Formula, Space group, Method, Result
Sc4Ag3Au, P4/mmm, DFT-r2SCAN, electric field gradient V_zz at Au -5.82 ×10²¹ V/m²; asymmetry parameter of the electric field gradient at Au 0.00; Au quadrupolar coupling constant C_Q (absolute value) 77.0 MHz; max. NQR freq. (Au) 38.5 MHz
CsTlHgSe2, "P2/c, no. 13", r2SCAN+rVV10, electric field gradient V_zz at Hg -62.1 ×10²¹ V/m²; asymmetry parameter of the electric field gradient at Hg 0.07; Hg quadrupolar coupling constant C_Q (absolute value) 581 MHz; max. NQR freq. (Hg) 291 MHz